First-principles data

Within PBE+U, BaSrTi₂O₆ (space group P4mm) is found to have a theoretical band gap of 2.2 eV. In the lab, Ba0.5Sr0.5TiO3 (alloy, Pm-3m) shows an optical gap of 3.2 eV (film, spin-coated at 8000 rpm on Si(100), annealed 850 C, reflectance Tauc plot). In2AlAs2Sb (space group P3m1) was studied in r2SCAN, where its lattice constant a equals 4.318 Å, its lattice constant c equals 10.67 Å, its density equals 5.089 g/cm³, its mean distance to the nearest neighbour equals 2.623 Å, its shortest distance from In to its first shell of neighbours equals 2.627 Å and its longest distance from In to its first shell of neighbours equals 2.744 Å. Within mBJ, GeZr₂TiO₈ (space group Pmm2) (on the lattice of HfZr2TiO8) is found to have a theoretical band gap of 3.1 eV. Within rVV10, WMoS₂Te₂ (space group P6̄m2) (-0.8% biaxial strain in the (0001) plane) is found to have a lowest optical phonon at the zone centre (negative if imaginary) of 27.14 cm⁻¹. Within PBEsol, In₂GaAlO₆ (space group P6̄m2) (at 4 GPa) is found to have a mean electron mass of 0.25 electron masses. TiCrN₂ (space group P3̄m1) (-1% biaxial strain in the (0001) plane) was studied in PBEsol, where its volume equals 9 Å³ per atom. Within SevenNet-0+D3(BJ) (machine-learned potential), a sheet of CdPbO2 (+1% biaxial strain in its plane) is found to have an energy relative to the unstrained cell of 1.376 meV/atom and a mean in-plane stress, positive in tension of 0.495 N/m. K₂CoPtF₆ (space group P4/mmm) was studied in CHGNet 0.3.0 (machine-learned potential) (remark: without LO-TO splitting), where its top optical phonon equals 363 cm⁻¹. Within PET-OMAD-S+D3(BJ) (machine-learned potential), InGaAl₂Sb₄ (space group P1) (P1 order with 54% unlike pairs) is found to have an energy of formation of 0.0 eV per atom. CuGa₂SiN₄ (space group P6̄m2) (+0.75% biaxial strain in the (0001) plane) was studied in MACE-MPA-0 (machine-learned potential), where its volume equals 11 Å³ per atom. Within rev-vdW-DF2, Sr₂NbSnO₆ (space group P4/mmm) (at 12 GPa) is found to have a density of states at the Fermi level of 0.409 states/eV per atom. WSiC₂ (space group P3m1) (+1.5% biaxial strain in the (0001) plane) was studied in PBEsol, where its lattice constant a equals 3.136 Å, its lattice constant c equals 5.545 Å, its density equals 8.296 g/cm³, its mean distance to the nearest neighbour equals 1.944 Å, its shortest distance from C to its first shell of neighbours equals 1.899 Å and its longest distance from C to its first shell of neighbours equals 2.096 Å. Within PBEsol, ZrGeSiN4 (space group Cm) is found to have a volume of 11 Å³ per atom. ZrWO₅ (space group C2) (Amm2 order) was studied in PBE, where its lattice constant a equals 3.863 Å, its lattice constant b equals 13.68 Å, its lattice constant c equals 3.860 Å, its density equals 5.780 g/cm³ and its mean distance to the nearest neighbour equals 1.920 Å. Within rSCAN, calcite-type MnCO₃ (spins ferromagnetic) is found to have a net moment of 1.0 μB per atom. Within PBEsol, BaSrSnTiO₆ (space group Pmm2) (remark: doubtful) is found to have a hole mass (harmonic mean over directions) of 1.101 m_e. CdZnSi2O6 (space group R3) (+3% uniaxial strain along [1-100], other dimensions held) was studied in PBE (remark: doubtful), where its hole mass (harmonic mean over directions) equals 2.198 m_e. Within LDA, CoSiC (space group F4̄3m) is found to have a volume of 10 Å³ per atom. ZrNbCN (space group P4mm) (-1.5% biaxial strain in the (001) plane) was studied in PET-OMAD-S (machine-learned potential), where its volume equals 11 Å³ per atom. Within LDA, hcp Cu is found to have a density of states within about 0.2 eV of the Fermi level of 0.313 states/eV per atom and a mean Fermi velocity of 9.901 10⁵ m/s. PdNiB (space group Pmn21) was studied in PBEsol, where its density of states within about 0.2 eV of the Fermi level equals 0.326 states/eV per atom. Sn2BiTaO6 (space group Pmm2) was studied in rev-vdW-DF2 (remark: doubtful), where its hole mass (harmonic mean over directions) equals 2.104 m_e. Within r2SCAN, WMo₃N₄ (space group P6₃mc) (+2% biaxial strain in the (0001) plane, other dimensions held) is found to have a density of states within about 0.4 eV of the Fermi level of 0.368 states/eV per atom and a mean in-plane stress, positive in tension of 13.55 GPa. Within rev-vdW-DF2, Y2Pt2BiSb (space group R3m) is found to have an energy of formation of -1.1 eV per atom.